First-principles data

crystal, symmetry, system, method, result
La2Rh, Pnma, (112) surface, r2SCAN meta-GGA, surface formation energy 0.83 J/m2
Bi4Te5S, #8, -, r²SCAN+D4, ΔE_f -0.28 eV per atom
NbCuGe, P4/nmm, (110) surface, r2SCAN meta-GGA, surface formation energy 1.66 J/m2
sodalite-type Cd4Al6O12Te, -, -, Boltzmann equation in r²SCAN, "average frequency-normalised phonon linewidth at 300 K (Boltzmann transport, r2SCAN) 1.29 %"
MnP-type rhodium monoarsenide, -, -, DFT-LDA, modulus of rigidity (G) 72 GPa; modulus of elasticity in tension 192 GPa
Sr3Ir, #62, -, "r²SCAN, from the Fermi surface", mean plasma energy ħω_p 2.14 eV
ScRu2B3, #63, -, r2SCAN meta-GGA, B_0 258 GPa
LaCd9Al2, #141, -, r2SCAN meta-GGA, magnetic moment per atom 0.00 μB per atom
Cu2CdGeSe3S, #8, -, "derived from AMSET without the carriers' screening of phonons (r²SCAN's bands fitted to HSE06's, with spin-orbit coupling), and from the phonons' Boltzmann equation (r²SCAN)", "zT_max (n-type, 300 K, calculated κ_lat) 0.0446"
Ge2Se3, R-3m, -, r2SCAN meta-GGA, magnetic moment per atom 0.00 μB per atom
Cd3Te2S, #156, -, r²SCAN+rVV10, "aa component of the lattice thermal conductivity tensor at 300 K (BTE with r2SCAN force constants) 3.24 W/mK; lattice thermal conductivity along the b axis at 300 K (BTE, r2SCAN) 3.24 W/mK; lattice thermal conductivity along the c axis at 300 K (BTE, r2SCAN) 2.85 W/mK; r2SCAN BTE mean free path Λ_50 at 50% thermal conductivity accumulation at 300 K 73.7 nm; average lattice thermal conductivity κ_L at 300 K without isotope scattering (Boltzmann transport equation, r2SCAN) 3.14 W/mK; four-phonon scattering fraction for heat-carrying modes at 300 K from the Boltzmann transport equation with r2SCAN 32.0 %"
ScInTe3, #36, -, r²SCAN+rVV10, density 5.46 g/cc; energy relative to competing phases 18 meV atom⁻¹; cohesive energy per atom 3.79 eV per atom
TiTaC2, #123, (001) slab, r2SCAN meta-GGA, surface formation energy 1.74 J/m2
Ag2SiS3, #14, (001) slab, r²SCAN+rVV10, VBM depth below vacuum 5.74 eV
In2AsTe, #123, -, r2SCAN meta-GGA, modulus of rigidity (G) 34 GPa; modulus of elasticity in tension 86 GPa
Mn2CoGe, #44, -, r2SCAN meta-GGA, modulus of rigidity (G) 43 GPa; modulus of elasticity in tension 115 GPa